Computed values

Q: What does rev-vdW-DF2//r²SCAN+rVV10 give for the etch step *Al + *NH2 + HCl(g) → *Al-Cl + NH3(g) (HCl turning NH2 into NH3; once the site has reacted with 1 HCl) on AlN(10-10), with one OH on each top Al and one H on each top N (0.93 nm² cell) (remark: not checked against measurements; a barrierless path may exist; includes the relief of any strain from the step before; other bonds change too; the path doesn't form the gaseous product; the surface is metastable, as it has a lower form)?
A: The reverse activation barrier with respect to the adsorbed final state is 2.67 eV.

Task: estimate the RPBE//r²SCAN+rVV10 result for the reaction CH3* → CH2* + H* (decomposition of an adsorbed fragment; the group's H moves to a surface Ge atom that is three or more bonds from its site) at the two atoms of one dimer (Ge-CH3 and Ge-H) on otherwise clean Ge(001)-(2×1) surface (A = 2.56 nm² per surface cell) (remark: r2SCAN+rVV10 missed its lab check on barriers; a lower path may exist; may be too high, as neighbouring dimers tilt alike at a saddle; other bonds change too).
Answer: reverse barrier 1.78 eV